Computed values

PNb₂VO₁₀ [Pm] by r2SCAN → mean P-site bond distance (CN = 6) 1.878 Å
ordered Ta₀.₅Nb₀.₅P [Cm] by PBE → mean P-site bond distance (CN = 6) 2.580 Å
ordered Ta₀.₁₂₅Nb₀.₈₇₅P [P2/m] by PBEsol → mean P-site bond distance (CN = 6) 2.521 Å
Mg₂YPO₆ [Cc] by PBE → mean P-site bond distance (CN = 6) 1.870 Å
ordered Ta₀.₄Nb₀.₆P [C2/m] by r2SCAN → mean P-site bond distance (CN = 6) 2.545 Å